First-principles data

## intermetallic Mg₂La₃In (110) surface (space group #123), film thickness 5.5 Å
r2SCAN+rVV10 results
γ_surf: 0.93 J/m^2

## potassium lithium gallium phosphide K₂LiGaP₂ (space group #72)
r2SCAN results
remark: doubtful
directionally averaged hole effective mass (harmonic mean): 0.887 m_0

## UNiO4 (space group Imma), neutral O vacancy (next to 1 Ni and 2 U), 24-atom cell
DD-r2SCANH results
remark: doubtful: the moment doesn't fit the electron count, so bands are partly filled on this k-mesh
computed largest spacing between adjacent energy levels near the Fermi level: 0.569 eV
computed HOMO-LUMO gap: 0.000 eV
total spin magnetic moment of the cell: 6.25 μ_B
largest local spin magnetic moment μ_spin: 1.689 μ_B

## potassium sodium strontium bromide KNaSr₂Br₆ (space group #146), neutral vacancy on the Br sublattice (site 1 of 2), supercell size: 30 atoms
r2SCAN results
total spin magnetic moment of the cell: 1 μ_B
largest local spin magnetic moment μ_spin: 0.057 μ_B

## barium gallium tin antimonide BaGaSnSb₃ (space group #11), neutral vacancy on the Sb sublattice (next to 3 Sn), 24-atom host supercell, chemical potentials taken from the elemental phases
AM05 results
remark: doubtful: it includes the strain energy of another functional's geometry
formation energy E_f: 1.17 eV

## potassium titanium oxide K₂TiO₃ (space group #63)
PBEsol results
computed largest spacing between adjacent energy levels near the Fermi level: 3.490 eV
computed HOMO-LUMO gap: 3.490 eV

## TaW3S7Te (space group P3m1), I substituting for S (site 4 of 7), 1 in 28
r2SCAN+D3(BJ) results
average DOS within approximately ±0.4 eV of the Fermi level: 0.275 states/eV per atom

## HfZr3Bi4 (space group Pmmn), Sn substituting for Bi (site 1 of 3), 1 in 16
MS0 results
average DOS within approximately ±0.4 eV of the Fermi level: 0.578 states/eV per atom